We ran r2SCAN meta-GGA on CuPt-ordered AsIn2P (-1.5% biaxial strain in the (10-10) plane) and found that its strain normal to the (10-10) plane is 1.141 %.
We ran r2SCAN meta-GGA on Si8Ti3Zr (space group No. 38) and found that its calculated band gap is 0.00 eV.
We ran DFT (PBE) on Au4BiIn (space group No. 187) (at 8 GPa) and found that its volume is 19.8 Å³/atom.
When Nb4Ru5Ti (space group No. 123) is calculated with PET-OMAD-S (machine-learned potential), the formation energy is -0.29 eV/atom.